Calculated properties

Crystal  Space group  Case  Theory  Electron work function [eV]
Ta4FeGa  P4/mcc, tetragonal  (001) surface  r2SCAN meta-GGA  4.43
TmCo2Ga3  Cmcm, orthorhombic  (311) surface  r2SCAN meta-GGA  4.22
anti-CdI2-type tantalum hemicarbide  -  (01-11) surface  r2SCAN meta-GGA  4.46
In5Bi3  I4/mcm, tetragonal  (103) surface  r2SCAN+rVV10  4.19
LaInO  P4/nmm, tetragonal  (101) surface  r2SCAN meta-GGA  2.74
Ti5MoN6  C2/m, monoclinic  (10-1) surface  r2SCAN meta-GGA  2.91
AlHf3N2  P63/mmc  (10-12) surface  r2SCAN meta-GGA  3.52
kappa-Hf9W4Co  -  (10-11) surface, without spin polarization  r2SCAN meta-GGA  3.90
Sr2Rh2Cu15  R-3m, rhombohedral  (10-11) surface  r2SCAN meta-GGA  3.29
LaNi5Ge2  Immm, orthorhombic  (011) surface, without spin polarization  r2SCAN meta-GGA  2.84
C14 ScFe2  -  (10-10) surface  r2SCAN meta-GGA  3.50
Hf4CuSi4  C2/m, monoclinic  (001) surface  r2SCAN meta-GGA  4.14